compound	space group	system	theory	work function [eV]
(110) TiZr₄HfSi₄ surface	#83	terminated by half a layer of Si, with Zr beneath	r²SCAN	4.06
(001) MnFe₂Ge surface	#123	terminated by 2 Fe, with MnGe beneath	r²SCAN	4.64
(010) NiHoGe₂ surface	#63	Ge-terminated, with Ho beneath	r²SCAN	4.87
La4As3	I-43d	(211) surface, ending in half a plane of La over La and As	r2SCAN+rVV10	2.57